Computed values

1. tungstenite (tungsten disulphide) (P63/mmc, no. 194), interstitial titanium atom (Ti_i): r²SCAN+rVV10 with HSE06 band edges (remark: a lower state may be missing; a further charge may be stable) highest stable defect charge state 2 e, lowest value of q among the stable charge states 0.00 e